DFT results

gaseous GeS⁺, doublet, cation of: germanium monosulfide
functional: ωB97X-D3(BJ)
zero-point energy: 0.030 eV
harmonic wavenumber: 488 cm-1

[RuF4(OH)2]²⁻ in aqueous solution, six-coordinate octahedral, total spin 1
functional: ωB97M-V/SMD//B3LYP-D4 with no outer waters
lowest Wiberg bond order from Ru to F: 0.36
highest Wiberg bond order from Ru to F: 0.50
lowest Wiberg bond order from Ru to hydroxide: 0.65
highest Wiberg bond order from Ru to hydroxide: 0.66

amorphous oxide with a metal composition of In:Ga:Zn = 2:1:3, Ga atom (bonded to 4 O at 1.82 to 1.90 Å), pristine, quenched model 2
functional: DFT-r2SCAN
remark: such values missed their lab check; a learned potential made the glass
quadrupole coupling C_Q of ⁷¹Ga: 18.5 MHz
field-gradient asymmetry η: 0.38

the gas-phase dissociation BMeEt → BMe + C2H5
functional: PBE0-D3(BJ)//ωB97X-D3(BJ)
remark: not checked against measurements
bond dissociation energy at 0 K: 3.27 eV

neutral He atom interacting with a neutral Kr atom in vacuum, lowest-lying state found, classical elastic scattering, repulsive part of the interaction, vs. relative kinetic energy
functional: scalar-relativistic Hartree-Fock
remark: the same calculation in r2SCAN missed its lab check on noble gases' repulsion below 80 eV
momentum-transfer cross section (at 100 eV): 1.65 Å²
momentum-transfer cross section (at 300 eV): 0.769 Å²
momentum-transfer cross section (at 1000 eV): 0.277 Å²
momentum-transfer cross section (at 3000 eV): 0.0969 Å²

gaseous RuCl3(OH)⁺, doublet, cation of: trichloro(hydroxo)ruthenium
functional: PBE0-D3(BJ)//ωB97X-D3(BJ)
electronic energy of the quartet relative to the doublet: 0.28 eV

ZnInGaO4 in R3m, Cr on Zn's site
functional: DFT-HSE06
remark: less sure for a partly filled d or f shell; a charge may not be stable; the host's gap may be too narrow; this method missed its lab check
transition level above valence band (+3/+2): 0.28 eV
transition level below conduction band (+3/+2): 2.76 eV

Ti_i in amorphous W36Si14N50, atom relaxed after insertion at the largest voids, unweighted mean over sites
functional: DFT-r2SCAN
remark: a learned potential made the glass
Bader charge of Ti (at rest): 1.78 e
Bader volume of Ti (at rest): 9.6 Å³
magnetic moment of Ti (at rest): 0.0 μB
distance from Ti to its nearest atom (at rest): 1.98 Å

gas-phase dissociation BH2Et⁺ → BHEt⁺ + H
functional: ωB97M-V//ωB97X-D3(BJ)
remark: not checked against measurements
dissociation energy at 0 K: 1.06 eV

Cu3Sn in No. 194
functional: r²SCAN + Boltzmann transport
remark: this method missed its lab check
phonon-limited resistivity at 673 K (along a): 17.6 μΩ cm
phonon-limited resistivity at 673 K (along c): 14.8 μΩ cm
phonon-limited resistivity at 673 K (averaged over directions): 16.5 μΩ cm

gas-phase reaction Al(CH2Ph)Cl2 → AlCl2 + CH2Ph
functional: PBE0-D3(BJ)
remark: not checked against measurements
bond dissociation enthalpy at 298 K: 278.0 kJ/mol
reaction entropy at 298 K and 1 bar: 175 J/(mol K)

wurtzite GaN containing 33.3 at.% yttrium relative to total cations, (0001) layer biaxially strained by -2%, one quasi-random Ga32Y16N48 structure, one polar domain
functional: DFT-r2SCAN
remark: the same calculation in r2SCAN+rVV10 missed its lab check
piezoelectric constant d33,f of a clamped film (along its normal): 5.15 pm/V

neutral Sc atom interacting with a neutral Mo atom in vacuum, lowest-energy electronic solution found, vs. two non-interacting atoms
functional: scalar-relativistic MP2
remark: not checked against measurements; far from CCSD(T), as second order isn't enough
interaction energy (1.3 Å apart): 23.11 eV
interaction energy (1.4 Å apart): 12.15 eV
interaction energy (1.5 Å apart): 5.404 eV
interaction energy (1.6 Å apart): 1.637 eV

Ru(10-11) with adsorbed Ru(C2H5)(CO)
functional: optB88-vdW//rev-vdW-DF2
remark: the same calculation in rev-vdW-DF2 missed its lab check
formation energy (against Ru(s), CH4(g), H2O(g) and H2(g)): 2.12 eV

gas-phase dissociative ionization e⁻ + In(CH2SiMe3)Cl2 → In(CH2SiMe3)Cl + Cl⁺ + 2 e⁻
functional: B2GP-PLYP-D3(BJ)//ωB97X-D3(BJ)
remark: not checked against measurements
thermochemical threshold energy at 0 K: 16.75 eV

amorphous Ga-Zn oxide (Ga:Zn = 5:1), O atom (bonded to 3 Ga; 3.80 Å from the defect) at interstitial H (charge -1; as H on metal; nearest metals Ga at 1.5 Å, Ga at 2.0 Å, Ga at 3.2 Å, Zn at 3.3 Å and Ga at 3.6 Å)
functional: DFT-r2SCAN
remark: not checked against measurements; a learned potential made the glass; usually not the lowest form at this charge; includes a lasting rearrangement of the glass; without the cell's charged background, about 0.2 eV higher per unit of positive charge; with the core hole its sign may differ
initial-state O 1s binding-energy shift (relative to its element's mean in the defect-free film): 0.13 eV
initial-state O 1s binding-energy shift (relative to the same atom without the defect): 0.11 eV

the gas-phase dissociative electron attachment e⁻ + Ru(chd)(CO) → Ru(chd)⁻ + CO, chd: 1,3-cyclohexadiene
functional: ωB97M-V//ωB97X-D3(BJ)
remark: not checked against measurements
thermochemical threshold energy at 0 K: 1.83 eV

wurtzite-type AlN with zinc substituted on 33.3% and tantalum on 16.7% of the cation sites, cell relaxed to zero stress, single Al24Zn16Ta8N48 SQS, lowest-energy polarization inversion path found with no imposed uniformity, 48 f.u.
functional: DFT-r2SCAN
remark: not checked against measurements
switching barrier: 36.7 meV per formula unit

amorphous InZnO_x (In/Zn = 1/3), Zn atom (bonded to 4 O at 1.97 to 2.07 Å), pristine, quenched model 4
functional: HSE06 on r²SCAN geometries
remark: such values missed their lab check; a learned potential made the glass
quadrupole coupling C_Q of ⁶⁷Zn: 13.4 MHz

amorphous In-Ga-Zn oxide (In:Ga:Zn = 2:1:2), O atom (bonded to 3 In and 1 Zn; 3.09 Å from the defect) at an O vacancy holding one H (charge +1; as H on metal; the missing O was bonded to 3 In and 1 Ga; nearest metals Ga at 1.9 Å, In at 2.2 Å, In at 2.4 Å, In at 2.5 Å and Ga at 3.4 Å)
functional: LAK on r²SCAN geometries
remark: such values missed their lab check; a learned potential made the glass
quadrupole coupling C_Q of ¹⁷O: 3.04 MHz

SO2/NiAl(110) adsorption system with a bare substrate, molecular adsorbate, areal density 1.08 nm⁻²
functional: r²SCAN+rVV10
shortest bond from adsorbate O to surface Ni: 2.21 Å
shortest bond from adsorbate S to surface Ni: 2.15 Å
shortest bond from adsorbate O to surface Al: 1.83 Å
largest change in S-O bond length on adsorption: 0.218 Å

the gas-phase ion-pair formation e⁻ + HfCpCl3 → HfCpCl2⁺ + Cl⁻ + e⁻
functional: ωB97M-V//ωB97X-D3(BJ)
remark: not checked against measurements
thermochemical threshold energy at 0 K: 8.19 eV

monoclinic hafnium oxide, interstitial Ru (Ru_i), overall spin moment 0 μB when the defect charge is 0, 1 μB when it is -1, metastable arrangement when it is -1
functional: HISS + one-dimensional multiphonon theory with HSE06 coupling
remark: one charge is never the lowest (negative U); near or past the s-wave limit, so it only shows fast capture; such values missed their lab check badly, and real capture can be far faster
direct multiphonon capture cross-section at 300 K (electron capture at charge 0): 3e-14 cm²

Na3Pt4Ge4 in No. 217, crystal structure from r2SCAN
functional: r²SCAN + SOC
product ρλ of resistivity and mean free path (constant mean free path): 27.0 ×10⁻¹⁶ Ω m²